First-principles data

formula & space group & case & theory & remark & result \\
\hline
Cd$_{6}$S$_{3}$SeTe$_{2}$ & P3m1, no. 156 & +4.5% biaxial strain in the (0001) plane & DFT-PBE & doubtful: the gap is so narrow that the bands may be inverted & effective mass of electrons 0.06 m_0 \\
dyscrasite (Ag$_{3}$Sb) & Pmm2, no. 25 & +3% shear strain between [001] and [010] & SCAN & - & density of states N(E) averaged over approximately E$_{F}$ ± 0.2 eV 0.280 states/eV per atom; mean magnitude of the group velocity on the Fermi surface 9.635 10⁵ m/s \\
Li$_{2}$PbHfSe$_{4}$ & Pmm2, no. 25 & at 2 GPa & DFT-PBEsol & - & mean atomic volume 21.7 Å^3/atom \\
BaSrMo$_{2}$O$_{6}$ & P4/mmm, no. 123 & - & DFT-PBEsol & doubtful & density of states N(E) averaged over approximately E$_{F}$ ± 0.2 eV 0.354 states/eV per atom \\
GaAl$_{2}$N$_{3}$ & P3m1, no. 156 & -1% biaxial strain in the (0001) plane & DFT (LDA) & - & hole effective mass (harmonic mean over directions) 0.683 m_0 \\
SnGeO$_{4}$ & - & 2D sheet, -0.8% uniaxial strain along a shortest lattice vector & DFT-HSE06 & - & ionisation energy 9.78 eV \\
HgGeBi$_{2}$ & P3m1, no. 156 & - & LDA (VWN) & - & density of states N(E) averaged over approximately E$_{F}$ ± 0.2 eV 0.492 states/eV per atom; mean magnitude of the group velocity on the Fermi surface 4.335 10⁵ m/s \\
Lu$_{2}$AsPO$_{8}$ & I-4m2, no. 119 & +1.6% biaxial strain in the (100) plane & DFT-PBE & - & theoretical electronic band gap 4.07 eV \\
SnSi$_{7}$C$_{8}$ & Pm, no. 6 & +1.5% biaxial strain in the (001) plane & GFN1-xTB (tight binding) & - & effective mass of electrons 0.61 m_0 \\
In$_{2}$GaPAs$_{2}$ & P3m1, no. 156 & +3% uniaxial strain along [0001] & DFT-PBEsol & - & length of lattice vector a 4.130 angstrom; c-axis lattice parameter 10.51 angstrom; density 5.135 g/cm3; average distance from each atom to its closest neighbor 2.530 angstrom; d$_{min}$(In–first shell) 2.555 angstrom; longest In–X distance (X = first-shell neighbor) 2.686 angstrom \\
Mn$_{3}$Ge & Pm-3n, no. 223 & -2% uniaxial strain along [001] & SevenNet-l3i5 (machine-learned potential) & - & strain energy E$_{s}$ 2.479 meV per atom; uniaxial stress (tension positive) -3.731 GPa \\
PtNi$_{7}$Si$_{8}$ & Cm, no. 8 & -3% uniaxial strain along [010] & GFN1-xTB (tight binding) & doubtful: it relaxed to a cell whose proportions differ from the given one's by over 8% & strain energy E$_{s}$ 1.862 meV per atom; uniaxial stress (tension positive) -1.452 GPa \\